Crystal; Symmetry; Case; Method; Remark; Phonon thermal conductivity degradation (T = 300 K) [%]; Thermal resistivity increment ΔW (300 K) [m K/kW]
monoclinic hafnium dioxide; P2_1/c; substitutional gold impurity at the hafnium site (Au_Hf), charge state -3, off-site Au (interstitial–vacancy-like), free-carrier scattering neglected, defect concentration 1×10²⁰ cm⁻³, directionally averaged; r2SCAN + T-matrix and Boltzmann transport; "this method missed its lab check on dopants that give free carriers; the defect's scattering is probably a little low; the host's anharmonic force constants fit less well than usual"; 38; 47